Simulation summary

RPBE ΔSCF on r2SCAN+rVV10 geometries run on pristine W(110), surface W atom (bonded to 10 W, and to Hf of the adsorbate; level with the adsorbate-free surface's top heavy atom) beside the adsorbed product of the step Hf(NMe2)4 → Hf(NMe2)3* + NMe2*, adsorption density 0.88 nm⁻² (remark: its lab check passed, but had no case like this; the product may have lower forms) finished: W 4f7/2 core-level binding energy (CLBE, Fermi-level reference, aligned to one measured peak) = 30.93 eV, W 4f7/2 binding energy shift relative to the substrate peak = -0.47 eV